[r²SCAN+rVV10] clean GaN(10-10), gain peak (mostly the O-H stretch of OH bonded to Ga) in the infrared difference spectrum (after less before, reacting groups only, field normal to the surface, 20 cm-1 line width) of the step H2O(g) → OH* + H* (at two bonded surface atoms (bare Ga and bare N)), 1.3 nm² cell (remark: not checked against measurements; the product may have lower forms): IR intensity increase ΔI per cell, as one line of the same peak height = 1.0 km/mol
[RPBE on rescaled r²SCAN geometries] niobium monoarsenide [I4₁md], isolated 1.13 nm thick (112) slab, 10 atomic layers, unlike faces with the top one Nb-terminated (remark: functionals differ widely on its moments): maximum magnetic moment per atomic site = 0.74 μ_B, algebraically smallest magnetic moment on any atom (largest moment defined as positive) = -0.02 μ_B, sum of local magnetic moments per 20-atom cell = 1.88 μ_B
[DFT (r2SCAN)] O at an interstitial site in amorphous In-Ga-Zn oxide (In:Ga:Zn = 5:1:6 at. ratio), at a site where it rests at charge 0 as a peroxide ion, with O bonded to Ga at 1.88 Å, Zn at 1.98 Å, and O bonded to Zn at 1.98 Å, Zn at 2.01 Å (remark: a learned potential made the glass; not checked against measurements, and a related check on crystals missed; a single hole may be bound too weakly; one site in one model; includes a lasting rearrangement of the glass): (0/-1) acceptor level below the conduction band = 0.36 eV, (-1/-2) double acceptor level below the conduction band = 0.74 eV, (0/-1) acceptor level above the valence band = 0.61 eV, (-1/-2) double acceptor level above the valence band = 0.23 eV
[PBE0-D3(BJ)//ωB97X-D3(BJ)] gas-phase dissociative electron attachment e⁻ + MnCp(OH) → Mn(OH)⁻ + Cp (remark: not checked against measurements): thermochemical threshold Eth(0 K) = 2.36 eV